CoAl2Br8 [C2/m] by r2SCAN+U+rVV10 -> mean Co Bader volume 11.7 Å^3, mean Al Bader volume 5.3 Å^3, mean Br Bader volume 38.0 Å^3
TlRhNpSe₃ [No. 63] by r2SCAN+rVV10 -> mean Tl Bader volume 28.7 Å^3, mean Rh Bader volume 18.9 Å^3, mean Np Bader volume 19.7 Å^3, mean Se Bader volume 27.5 Å^3
CeFeSb₂ [No. 12] by DFT (r2SCAN) -> mean Ce Bader volume 22.0 Å^3, mean Fe Bader volume 15.4 Å^3, mean Sb Bader volume 30.8 Å^3
La3YGa4 [P4/mmm] by DFT (r2SCAN) -> mean La Bader volume 24.7 Å^3, mean Y Bader volume 17.3 Å^3, mean Ga Bader volume 28.6 Å^3
Nb₃Pd₂Cu [No. 123] by DFT (r2SCAN) -> mean Nb Bader volume 14.7 Å^3, mean Pd Bader volume 17.6 Å^3, mean Cu Bader volume 14.6 Å^3
Ni₇Ge₄ [No. 44] by DFT (r2SCAN) -> mean Ni Bader volume 11.0 Å^3, mean Ge Bader volume 13.8 Å^3
SrPdAuZn [No. 160] by DFT (r2SCAN) -> mean Sr Bader volume 20.2 Å^3, mean Pd Bader volume 25.0 Å^3, mean Au Bader volume 28.5 Å^3, mean Zn Bader volume 16.8 Å^3
Ti6FeP2 [P-62m] by DFT (r2SCAN) -> mean Ti Bader volume 11.4 Å^3, mean Fe Bader volume 20.6 Å^3, mean P Bader volume 21.6 Å^3
Zr₆TiZn₅ [No. 65] by DFT (r2SCAN) -> mean Zr Bader volume 17.7 Å^3, mean Ti Bader volume 16.4 Å^3, mean Zn Bader volume 20.6 Å^3
Ba₄Si₂₃ [No. 223] by DFT (r2SCAN) -> mean Ba Bader volume 25.7 Å^3, mean Si Bader volume 19.7 Å^3
GaCrSbO6 [P42nm] by r2SCAN+U -> mean Ga Bader volume 6.9 Å^3, mean Cr Bader volume 6.8 Å^3, mean Sb Bader volume 8.9 Å^3, mean O Bader volume 11.7 Å^3
Y₃RuSn₂ [No. 62] by DFT (r2SCAN) -> mean Y Bader volume 17.9 Å^3, mean Ru Bader volume 27.2 Å^3, mean Sn Bader volume 37.8 Å^3
Cu₂CoCl₅ [No. 8] by r2SCAN+U+rVV10 -> mean Cu Bader volume 13.0 Å^3, mean Co Bader volume 11.0 Å^3, mean Cl Bader volume 27.0 Å^3
Ba₂LaSnS₅ [No. 36] by r2SCAN+rVV10 -> mean Ba Bader volume 26.9 Å^3, mean La Bader volume 21.6 Å^3, mean Sn Bader volume 19.8 Å^3, mean S Bader volume 31.5 Å^3
Sr₃AsN [No. 62] by r2SCAN+rVV10 -> mean Sr Bader volume 20.4 Å^3, mean As Bader volume 48.0 Å^3, mean N Bader volume 21.1 Å^3
LaIn₃ [No. 194] by DFT (r2SCAN) -> mean La Bader volume 24.2 Å^3, mean In Bader volume 27.9 Å^3
BaNiZn11 [C2/m] by DFT (r2SCAN) -> mean Ba Bader volume 24.0 Å^3, mean Ni Bader volume 14.4 Å^3, mean Zn Bader volume 15.6 Å^3
Hf₃V₂Ga₆ [No. 59] by DFT (r2SCAN) -> mean Hf Bader volume 15.3 Å^3, mean V Bader volume 12.6 Å^3, mean Ga Bader volume 18.8 Å^3
Y₆AlS₄ [No. 63] by DFT (r2SCAN) -> mean Y Bader volume 17.5 Å^3, mean Al Bader volume 40.8 Å^3, mean S Bader volume 26.9 Å^3
Mn₅CuAl₆ [No. 65] by DFT (r2SCAN) -> mean Mn Bader volume 15.7 Å^3, mean Cu Bader volume 17.0 Å^3, mean Al Bader volume 11.6 Å^3
LiNbO3-type MgTiO3 [R3c] by DFT (r2SCAN) -> mean Mg Bader volume 4.6 Å^3, mean Ti Bader volume 7.0 Å^3, mean O Bader volume 13.1 Å^3
LaAuGa₄ [No. 11] by DFT (r2SCAN) -> mean La Bader volume 22.3 Å^3, mean Au Bader volume 23.9 Å^3, mean Ga Bader volume 18.7 Å^3
Ba₂F₅ [No. 72] by DFT (r2SCAN) -> mean Ba Bader volume 22.6 Å^3, mean F Bader volume 14.7 Å^3
TiNb₂Si₂ [No. 127] by DFT (r2SCAN) -> mean Ti Bader volume 11.2 Å^3, mean Nb Bader volume 15.8 Å^3, mean Si Bader volume 17.5 Å^3
Sn(OH)Cl₃·3H₂O [No. 14] by r2SCAN+rVV10 -> mean Sn Bader volume 11.3 Å^3, mean O Bader volume 16.8 Å^3, mean H Bader volume 1.9 Å^3, mean Cl Bader volume 30.9 Å^3
Cu₂AlBS₄ [No. 82] by DFT (r2SCAN) -> mean Cu Bader volume 13.4 Å^3, mean Al Bader volume 5.2 Å^3, mean B Bader volume 3.9 Å^3, mean S Bader volume 23.3 Å^3
GeI₃Br [No. 31] by r2SCAN+rVV10 -> mean Ge Bader volume 15.9 Å^3, mean I Bader volume 49.6 Å^3, mean Br Bader volume 41.1 Å^3
LaPdIrO₆ [No. 163] by DFT (r2SCAN) -> mean La Bader volume 19.3 Å^3, mean Pd Bader volume 11.0 Å^3, mean Ir Bader volume 11.4 Å^3, mean O Bader volume 13.3 Å^3
Sc₂MgCSb [No. 123] by DFT (r2SCAN) -> mean Sc Bader volume 11.5 Å^3, mean Mg Bader volume 6.0 Å^3, mean C Bader volume 20.2 Å^3, mean Sb Bader volume 41.0 Å^3
Cu₅Au₆Si [No. 71] by DFT (r2SCAN) -> mean Cu Bader volume 11.0 Å^3, mean Au Bader volume 18.4 Å^3, mean Si Bader volume 11.4 Å^3
ordered PbZr₀.₂Ti₀.₈O₃ [No. 35] by DFT (r2SCAN) -> mean Pb Bader volume 20.0 Å^3, mean Zr Bader volume 10.2 Å^3, mean Ti Bader volume 7.3 Å^3, mean O Bader volume 13.0 Å^3
La2MnPt4Sn3 [P-4m2] by DFT (r2SCAN) -> mean La Bader volume 22.7 Å^3, mean Mn Bader volume 13.9 Å^3, mean Pt Bader volume 25.9 Å^3, mean Sn Bader volume 19.6 Å^3